Calculated properties

[hybrid DFT (HSE06)] Si-I, (In_{Si} + V_{Si}) complex, charge 0, spin 1/2, about C2h symmetry, nucleus: Si with 3 Si at 2.34 to 2.39 Å and 1 In at 2.86 Å, 3.81 Å from the atom with the most spin, mean of 4 alike (remark: sensitive to the k-mesh): integrated spin magnetization in the atom's Voronoi volume = 0.054 electrons, s-orbital spin population in the atom's PAW sphere = 0.005 electrons, PAW-sphere p spin population of the atom = 0.020 electrons